Simulation summary

vdW-DF-cx run on TaN in I41md finished: calculated widest DOS gap near the Fermi level EF = 0.569 eV, calculated HOMO-LUMO gap = 0.569 eV; vs experiment: TaN (ε, hexagonal B35): band gap 0 eV (a metal, no gap)
DFT-HSE06 run on InSnBr3 in R3c, (11-20) surface, 4.0 Å film finished: IP = 6.17 eV
DFT (LDA) run on Al₂Ni(100) surface in #12, 12.8 Å thick film finished: work function φ = 4.47 eV
DFT-r2SCAN run on ZrFe5Ga7 in Cm, neutral Zr-on-Fe antisite (next to 4 Fe and 6 Ga), 26-atom cell finished: density of states within about 0.4 eV of the Fermi energy = 0.462 states/eV per atom, spin polarization near EF = -16.44 %, total magnetization of the cell = 18.02 Bohr magnetons, highest spin magnetic moment among all atomic sites = 2.636 Bohr magnetons
DFT-r2SCAN run on Cu₃NiCo₃ in #44 finished: density of states within about 0.2 eV of the Fermi energy = 0.616 states/eV per atom, spin polarization near EF = -57.73 %, Hill shear modulus = 77.22 GPa, VRH-averaged elastic modulus E = 203.9 GPa, highest spin magnetic moment among all atomic sites = 1.993 Bohr magnetons, polycrystalline Poisson's ratio ν (Hill average) = 0.320
r2SCAN+rVV10 run on Sr2Rh3PtGa4 in P-4m2, neutral Pt-on-Ga antisite (site 2 of 3), 30-atom cell, from the pure elements finished: ΔEf = 0.87 eV
DFT-r2SCAN run on Al₃CuAg in #164, substitutional palladium impurity at the silver site, 1 of 8 replaced finished: density of states within about 0.4 eV of the Fermi energy = 0.257 states/eV per atom
DFT-PBEsol run on Rb2PdBr4Cl2 in I4/mmm finished: frequency of the lowest Γ-point optical mode (negative values denote imaginary frequencies) = 22.92 cm-1